Simulation summary

Calculations on the cubic ZnTe (110)/chalcopyrite CuAlTe2 (110) heterointerface with r2SCAN+rVV10 with HSE06 band edges (remark: this method missed its lab check) yield a conduction band offset (film relative to the substrate) of -0.24 eV.

Calculations on P-4m2 AlGaAs2(100) [zincblende (110)] on I4/mmm Bi2O2Se(103) with r2SCAN+rVV10 yield an ideal work of separation of 1.23 J/m2, a smallest cross-interface atomic separation of 1.73 Å and an interfacial dipole shift of 0.58 eV.

With r2SCAN+rVV10, we obtain for P63/mmc Ti(0001) on P41212 SiO2(101) a smallest cross-interface atomic separation of 2.07 Å and an interfacial dipole shift of -1.21 eV.

With r2SCAN+rVV10, we obtain for cubic ErSb (100)/orthorhombic In4Se3 (010) a smallest cross-interface atomic separation of 2.92 Å and an interfacial dipole shift of -0.26 eV.

With r2SCAN+rVV10 with HSE06 band edges, we obtain for I-42d MgSiAs2(110) on I-42d AgAlS2(110) (remark: not checked against measurements) a valence band offset (film relative to the substrate) of 1.28 eV and a conduction band offset (film relative to the substrate) of -0.16 eV.

With DFT-r2SCAN, we obtain for largely disordered Mo3Ca on a-Al2O3, interfacial oxygen 7 nm⁻² (remark: a learned potential made the glass; this method failed its lab check) an effective gate work function φ_m,eff of 3.394 eV.

Calculations on the monoclinic Y2MoO6 (100)/tetragonal BaWO4 (112) heterointerface with r2SCAN+rVV10 with HSE06 band edges yield a valence band offset (film relative to the substrate) of 1.33 eV and a conduction band offset (film relative to the substrate) of -1.56 eV.

With r2SCAN+rVV10, we obtain for monoclinic Li3TaO4 (001)/cubic CdS (100) an ideal work of separation of 0.77 J/m2, a smallest cross-interface atomic separation of 2.21 Å and an interfacial dipole shift of 0.21 eV.